First-principles data

Task: estimate the ωB97M-V/SMD//B3LYP-D4 result for the third transition state in the aqueous cleavage of the Ti-N bond of TiF3-NHTi(OH)3 (a cluster model of the oxidised surface of a nitride of Ti) by H2O2 (keeping its O-O bond) (3 further explicit waters, etchant at 1 mol/L, a path on which the metal first binds the new group; at this point: H transfer).
Answer: Wiberg bond index of the Ti–N bond to the leaving group 0.45, IAO charge on the central Ti atom 1.59 e and IAO charge q(N) of the leaving atom -0.95 e

Task: estimate the rev-vdW-DF2 result for the reaction SiH2Cl2* → SiHCl2* + H* on Co/Si-terminated CoSi(100) precovered with 1.9 (Cp) per nm² (1.56 nm² cell) (remark: not checked against measurements).
Answer: reaction energy with each species adsorbed separately 0.00 eV

Q: What does HISS give for the V_Si-Mg_Si complex in 4H-SiC (P63mc) (on two quasi-cubic Si lattice sites, total spin moment 1 μB in the +1 charge state and 0 μB in the 0 charge state) (remark: the spin is unsure; may be a broken-symmetry spin state; the same atoms are lower as another defect; such values missed their lab check)?
A: The Franck–Condon shift d_FC in charge state +1, from the geometry of charge state 0 is 0.45 eV, the Huang–Rhys factor S for relaxation in charge state +1 from the geometry of charge state 0 is 7.5, the effective vibrational quantum ħΩ at charge +1 along the generalized coordinate Q between charge states +1 and 0 is 54 meV, the Franck–Condon shift d_FC in charge state 0, from the geometry of charge state +1 is 0.53 eV, the Huang–Rhys factor S for relaxation in charge state 0 from the geometry of charge state +1 is 8.1 and the effective vibrational quantum ħΩ at charge 0 along the generalized coordinate Q between charge states +1 and 0 is 60 meV.

Task: estimate the transition-state theory on HSE06-D3(BJ)//r2SCAN+rVV10 result for the reaction C2H5* + H* → C2H6(g) (recombinative desorption) at a threefold atom at the trench's edge and the dimer atom that it bears (Ga-C2H5 and As-H) on GaAs (001) (beta2(2x4) reconstruction, otherwise clean) (2.55 nm² supercell) (remark: r2SCAN+rVV10 missed its lab check on barriers; a higher saddle may lie on the way; the surface rearranged as it relaxed).
Answer: log₁₀ of the first-order rate constant for barrier crossing at 400 °C, in s⁻¹ 0.2, log₁₀ of the first-order rate constant for barrier crossing at 550 °C, in s⁻¹ 2.5 and log₁₀ of the first-order rate constant for barrier crossing at 700 °C, in s⁻¹ 4.2

Task: estimate the r2SCAN+rVV10 result for the band of the umbrella of CH3 bonded to Pt (the higher in wavenumber of 2 such; one mode per cell) at the reacting site after the step Pt(MeCp)Me3 → C9H15Pt* + H* (Pt(MeCp)Me3 dissociates at a C-H bond of the ring's methyl) on clean (0001) surface of ruthenium (1.0 nm² surface cell) (remark: not checked against measurements; the product may have lower forms).
Answer: infrared band strength per cell for out-of-plane polarisation 27 km/mol

Q: What does BEEF-vdW on rev-vdW-DF2 geometries give for an ordered monolayer of the amine C8H19N (R-NH2 → RNH2*, R = octyl) on (111) face of bare iridium (surface density 5.24 molecules per nm², 1 in each cell) (remark: this kind of calculation missed its lab check; such changes were mostly too negative)?
A: The ΔWF upon coating is -3.60 eV.

Task: estimate the HSE06 result for the W_Hf-La_Zr complex in HfZrO4 (Pc) (polar orthorhombic phase, Hf and Zr in alternate (001) planes, charge -1, spin 1, about C1 symmetry, nucleus: O with 1 W at 2.06 Å, 2 Zr at 2.14 to 2.25 Å and 1 Hf at 2.26 Å, 2.06 Å from the atom with the most spin).
Answer: ¹⁷O hyperfine coupling (A_xx + A_yy + A_zz)/3 0.31 MHz, uniaxial hyperfine constant b of the oxygen-17 nucleus (A∥ = a + 2b) 2.88 MHz, ¹⁷O quadrupole coupling constant -2.67 MHz, EFG asymmetry (V_xx − V_yy)/V_zz 0.40, Voronoi spin population of the atom 0.069 electrons and local p-channel spin population (PAW-sphere projection) 0.021 electrons

Task: estimate the TASK on r2SCAN geometries result for α-phase Ga2O3 (R-3c) where Ta occupies 1.56% of the Ga sites, dopant density 6.5 × 10²⁰ cm⁻³ (q = 0 dopants in a periodic supercell, undoped-host r2SCAN lattice parameters, 1 site symmetry, scalar-relativistic) (remark: not checked against measurements; another form is close in energy, and other methods may prefer it; dopant states pin the Fermi level, so the carrier count is an estimate).
Answer: ΔE_VBM (doped minus undoped, host cores aligned) -0.028 eV, fraction of spectral weight preserved at the valence band edge 97 %, Ta character at the top of the valence band 0.0 %, VBM spin splitting (minority − majority) 0.001 eV, ΔE_CBM (doped minus undoped, host cores aligned) 0.008 eV and CBM spectral weight 99 %

Q: What does ωB97X-D3(BJ) give for gaseous Cr(CO)4(NMe3) (name: tetracarbonyl(trimethylamine)chromium)?
A: The widest C–Cr–N angle is 162 deg.

Task: estimate the r2SCAN result for an O atom (bonded to 4 In; 3.11 Å from the defect) at an O vacancy holding one H (charge +1; as H on metal; the missing O was bonded to 4 In; nearest metals In at 2.3 Å, In at 2.4 Å, In at 2.5 Å, In at 2.6 Å and In at 3.5 Å) in amorphous In2O3 (remark: not checked against measurements; a learned potential made the glass; without the cell's charged background, about 0.2 eV higher per unit of positive charge; with the core hole its sign may differ).
Answer: O 1s binding energy shift without final-state effects, relative to the O average in the defect-free film 0.39 eV and change in the atom's initial-state O 1s binding energy on introducing the defect 0.02 eV

Task: estimate the r2SCAN result for Au migration by the vacancy mechanism in IrSi (Pnma) (on Si's site, paired with a vacancy of Si, axes b < a < c).
Answer: Q_B(Au, TS) from Bader charge analysis -0.48 e, magnetic moment of Au at the transition state 0 μ_B, V_rel (saddle point) 5.7 Å³, closest Au-Si contact in the saddle-point configuration 2.33 angstrom and closest Au-Ir contact in the saddle-point configuration 2.60 angstrom

Q: What does DD-PBE0 on HSE06 geometries give for Pt_Zn in ZnO (charge -1, spin 1/2, about Cs symmetry, nucleus: Zn with 4 O at 1.96 to 1.97 Å, 5.02 Å from the atom with the most spin) (remark: the isotropic part lacks core polarization)?
A: The ⁶⁷Zn isotropic hyperfine interaction A_iso is 6.63 MHz and the b(⁶⁷Zn) (hyperfine convention A∥ = a + 2b) is 0.52 MHz.